DFT results

Task: estimate the HISS result for Nb2Mo4IrRh intermetallic in Pm (remark: doubtful: it includes the strain energy of another functional's geometry).
Answer: alloy formation enthalpy from the Ama2 parent compounds NbMo2Ir and NbMo2Rh -2.019 meV per atom